First-principles data

monoclinic HfO2 in P21/c, pair made of W on the Hf site and Si on the Hf site (W_Hf–Si_Hf), μ_tot(q = 0) = 2 μB, μ_tot(q = -1) = 1 μB, q = -1 in a metastable atomic configuration
functional: HISS
remark: this method missed its lab check
transition level above valence band (0/-1): 5.82 eV
transition level below conduction band (0/-1): 0.76 eV

ordered Hf0.5Zr0.5O2 in Pc, pair made of Ta on the Hf site and Sr on the Hf site (Ta_Hf–Sr_Hf), ordered phase of the alloy, minimum-energy defect configuration at each q
functional: DFT (r2SCAN)
remark: its two charges lie on unlike sites or axes; not checked against measurements
transition level above valence band (-1/-2): 4.29 eV
pressure coefficient of the transition level's height above the valence band (-1/-2): 16 meV/GPa
pressure coefficient of the transition level's depth below the conduction band (-1/-2): -3 meV/GPa

ZnO, pair made of a vacancy on the Zn sublattice and N on the O site (V_Zn–N_O), μ_tot(q = +3) = 0 μB, μ_tot(q = +2) = 1 μB, q = +2 in a metastable atomic configuration
functional: DD-r²SCAN
remark: it has rearranged away from the named sites; the same atoms are lower as another defect; one charge is never the lowest (negative U)
transition level above valence band (+3/+2): 1.61 eV
transition level below conduction band (+3/+2): 1.74 eV

ZnSe, interstitial H atom (H_i), spin magnetic moments of 0 and 1 μB in charge states +1 and 0, respectively
functional: DFT (r2SCAN)
remark: one charge is never the lowest (negative U); this method missed its lab check
transition level above valence band (+1/0): 1.78 eV
transition level below conduction band (+1/0): 0.10 eV

AlN, pair made of a vacancy on the N sublattice and Ge on the Al site (V_N–Ge_Al), spin magnetic moments of 0 and 1 μB in charge states -2 and -3, respectively
functional: DD-r²SCAN
transition level above valence band (-2/-3): 5.17 eV
transition level below conduction band (-2/-3): 1.48 eV

A-La2O3, pair made of Hf on the La site and Hf on the La site (Hf_La–Hf_La), most favourable atomic arrangement for each defect charge
functional: hybrid DFT (HSE06)
remark: its two charges lie on unlike sites or axes; not checked against measurements
transition level above valence band (+2/0): 4.61 eV

Si, pair made of an interstitial Li atom and substitutional Au (Li_i–Au_Si), spin magnetic moments of 1 and 0 μB in charge states -1 and -2, respectively
functional: DFT (r2SCAN)
remark: one charge would lose its carrier to a band; this method missed its lab check
transition level above valence band (-1/-2): 0.91 eV
transition level below conduction band (-1/-2): -0.14 eV

Ge, substitutional Ag (Ag_Ge), most favourable atomic arrangement for each defect charge
functional: hybrid DFT (HSE06)
remark: the spin is unsure
transition level above valence band (0/-1): 0.32 eV
pressure coefficient of the transition level's height above the valence band (0/-1): -6 meV/GPa
pressure coefficient of the transition level's depth below the conduction band (0/-1): 57 meV/GPa
expt.: Ge (Fd-3m): defect level above the valence band 0.13 eV (for Ag, acceptor, first level)

2H-MoSe2 in P63/mmc, Bi on Mo's site
functional: hybrid DFT (HSE06)
remark: not converged with the cell's size; spin-orbit coupling matters here, and is left out; this method missed its lab check
transition level above valence band (0/-1): 0.49 eV
transition level below conduction band (0/-1): 0.92 eV

ordered Sc0.125Al0.875N in Cm, vanadium on the Al site, alloy with ordered site occupancy, 2a crystallographic site with 4 adjacent nitrogen atoms, 1.91 Å away on average
functional: r²SCAN with HSE06 band edges
remark: less sure for a partly filled d or f shell; the host's gap may be too narrow; this method missed its lab check
transition level above valence band (+2/+1): 1.82 eV
transition level below conduction band (+2/+1): 3.53 eV
transition level above valence band (+1/0): 2.76 eV
transition level below conduction band (+1/0): 2.59 eV
transition level above valence band (0/-1): 4.34 eV
transition level below conduction band (0/-1): 1.01 eV

ordered Ga0.25Al0.75P in P-43m, Mn on the Ga site (Mn_Ga), alloy with ordered site occupancies
functional: hybrid DFT (HSE06)
remark: less sure for a partly filled d or f shell; this method missed its lab check
transition level above valence band (+1/0): 0.15 eV
transition level below conduction band (+1/0): 2.16 eV
transition level above valence band (0/-1): 0.46 eV
transition level below conduction band (0/-1): 1.84 eV

vacancy of Pt beside an adatom of H in free-standing monolayer 1T-PtSe2
functional: hybrid DFT (HSE06)
remark: the same atoms are lower as another defect; such values missed their lab check
transition level above valence band (+1/0): 0.81 eV
transition level below conduction band (+1/0): 1.17 eV
transition level relative to the vacuum level (+1/0): -5.32 eV

Sn atom dissolved interstitially in amorphous LaAlO3, energetically preferred site of each cell, arithmetic mean over cells
functional: PBEsol on r²SCAN geometries
remark: not checked against measurements; a learned potential made the glass
transition level above valence band (+4/+2): 1.32 eV
transition level above valence band (+2/+1): 2.57 eV
transition level above valence band (+1/0): 2.58 eV

rhombohedral BaTiO3 in R3m, Ir on the Ba site (Ir_Ba)
functional: DD-RSH-CAM
remark: spin-orbit coupling matters here, and is left out; less sure for a partly filled d or f shell; a charge may not be stable
transition level above valence band (+4/+3): 1.45 eV
transition level below conduction band (+4/+3): 3.74 eV
transition level above valence band (+3/+2): 1.60 eV
transition level below conduction band (+3/+2): 3.59 eV
transition level above valence band (+2/+1): 1.72 eV
transition level below conduction band (+2/+1): 3.47 eV

α-Al2O3 in R-3c, pair made of an interstitial Cu atom and Zn on the Al site (Cu_i–Zn_Al), most favourable atomic arrangement for each defect charge
functional: DD-r²SCAN
remark: not checked against measurements
transition level above valence band (+1/0): 4.58 eV
pressure coefficient of the transition level's height above the valence band (+1/0): 4 meV/GPa
pressure coefficient of the transition level's depth below the conduction band (+1/0): 46 meV/GPa

cubic Y2O3 in Ia-3, interstitial B
functional: DD-RSH-CAM
remark: a lower state may be missing; the carriers may be the host's own; a charge may not be stable; the host's gap may be too wide; this method missed its lab check
transition level above valence band (-2/-3): 6.64 eV
transition level below conduction band (-2/-3): 0.44 eV

Si2N2O in Cmc21, Cr on Si's site, net spin 3 μB at charge -1 and 4 μB at charge -2
functional: HISS
remark: this method missed its lab check
transition level above valence band (-1/-2): 5.45 eV
transition level below conduction band (-1/-2): 1.98 eV

cristobalite-like GeSe2 in I-42d, Ir on the Ge site (Ir_Ge)
functional: hybrid DFT (HSE06)
remark: spin-orbit coupling matters here, and is left out; less sure for a partly filled d or f shell; the host's gap may be too narrow
transition level above valence band (+1/0): 0.61 eV
transition level below conduction band (+1/0): 1.83 eV
transition level above valence band (0/-1): 1.18 eV
transition level below conduction band (0/-1): 1.26 eV

ordered Ga0.875Al0.125As in F-43m, Re on the Ga site (Re_Ga), alloy with ordered site occupancy, 4a crystallographic site with 4 adjacent arsenic atoms, 2.46 Å away on average
functional: DD-RSH-CAM
remark: spin-orbit coupling matters here, and is left out; less sure for a partly filled d or f shell
transition level above valence band (+1/0): 0.35 eV
transition level below conduction band (+1/0): 1.36 eV

Co_i in Si-rich a-SiN:H with 13 at.% H, energetically preferred site of each cell, arithmetic mean over cells
functional: HSE06 on r²SCAN geometries
remark: not checked against measurements; the glass is a bond-switching model; charge or spin leaves the guest in some cells; this method may prefer other sites; an electronic state is unsure; inside a band
transition level above valence band (+3/+2): -0.29 eV

Al7BN8 in Cm, Co on the Al site (Co_Al), ordered compound, not a random alloy, Wyckoff site 4b, 4 × N at d_avg = 1.90 Å
functional: hybrid DFT (HSE06)
remark: less sure for a partly filled d or f shell; the host's gap may be too narrow; this method missed its lab check
transition level above valence band (-1/-2): 4.71 eV
transition level below conduction band (-1/-2): 0.34 eV

Si2CN4 in Aea2, Cr on the C site (Cr_C)
functional: hybrid DFT (HSE06)
remark: less sure for a partly filled d or f shell; the host's gap may be too narrow; this method missed its lab check
transition level above valence band (+1/0): 1.66 eV
transition level below conduction band (+1/0): 4.13 eV
transition level above valence band (0/-1): 3.58 eV
transition level below conduction band (0/-1): 2.21 eV
transition level above valence band (-1/-2): 4.35 eV
transition level below conduction band (-1/-2): 1.43 eV

wurtzite BeO in P63mc, interstitial Au
functional: r²SCAN with HSE06 band edges
remark: a lower state may be missing; spin-orbit coupling matters here, and is left out; less sure for a partly filled d or f shell; the carriers may be the host's own; an unsure finite-size correction; the host's gap may be too narrow
transition level above valence band (+3/+2): 1.01 eV
transition level below conduction band (+3/+2): 8.55 eV
transition level above valence band (+2/+1): 1.90 eV
transition level below conduction band (+2/+1): 7.66 eV

baddeleyite (ZrO2), pair made of N on the O site and Ga on the Zr site (N_O–Ga_Zr), most favourable atomic arrangement for each defect charge
functional: hybrid DFT (HSE06)
remark: not checked against measurements
transition level above valence band (+4/+3): 0.87 eV
pressure coefficient of the transition level's height above the valence band (+4/+3): -17 meV/GPa
pressure coefficient of the transition level's depth below the conduction band (+4/+3): 13 meV/GPa

InAl3P4 in P-43m, Ce on In's site, an ordered alloy
functional: r²SCAN with HSE06 band edges
remark: less sure for a partly filled d or f shell; the host's gap may be too narrow; not checked against measurements
transition level above valence band (+1/0): 0.60 eV
transition level below conduction band (+1/0): 1.80 eV

MgO, N on the O site (N_O), spin magnetic moments of 1 and 0 μB in charge states +4 and +3, respectively
functional: HISS
remark: it has rearranged away from the named sites; an unsure charge correction; this method missed its lab check
transition level above valence band (+4/+3): 0.76 eV
transition level below conduction band (+4/+3): 7.05 eV

zircon (ZrSiO4), interstitial As atom (As_i)
functional: DD-RSH-CAM
remark: a lower state may be missing; an unsure finite-size correction; this method missed its lab check
transition level above valence band (+5/+3): 3.06 eV
transition level below conduction band (+5/+3): 4.93 eV

Al2SbAs in P-4m2, Br on Sb's site, an ordered alloy
functional: DD-RSH-CAM
remark: spin-orbit coupling matters here, and is left out
transition level above valence band (+2/0): 0.83 eV
transition level below conduction band (+2/0): 0.59 eV

quartz (SiO2) in P3221, pair made of C on the Si site and C on the O site (C_Si–C_O), most favourable atomic arrangement for each defect charge
functional: hybrid DFT (HSE06)
remark: not checked against measurements
transition level above valence band (+2/+1): 1.83 eV
pressure coefficient of the transition level's height above the valence band (+2/+1): 30 meV/GPa
pressure coefficient of the transition level's depth below the conduction band (+2/+1): 75 meV/GPa

ordered GeSe0.25S0.75 in P-1, C on the Ge site (C_Ge), ordered alloy, 2i site coordinated by 2 S and 1 Se, mean distance 2.47 Å
functional: G0W0 from r²SCAN + r²SCAN+rVV10 relaxation energies
remark: a charge may not be stable; not converged with the cell's size; not checked against measurements
transition level above valence band (+2/+1): 0.43 eV
transition level above valence band (+1/0): 0.86 eV

GaP, technetium incorporated on the gallium sublattice, in its lowest form at each charge
functional: DD-r²SCAN
remark: not checked against measurements
transition level above valence band (0/-1): 1.78 eV
pressure coefficient of the transition level's height above the valence band (0/-1): 1 meV/GPa
pressure coefficient of the transition level's depth below the conduction band (0/-1): -19 meV/GPa

bixbyite Sc2O3, interstitial Ag atom (Ag_i)
functional: DD-RSH-CAM
remark: a lower state may be missing; less sure for a partly filled d or f shell; the host's gap may be too wide; this method missed its lab check
transition level above valence band (+3/+2): 1.29 eV
transition level below conduction band (+3/+2): 5.99 eV
transition level above valence band (+2/+1): 1.62 eV
transition level below conduction band (+2/+1): 5.66 eV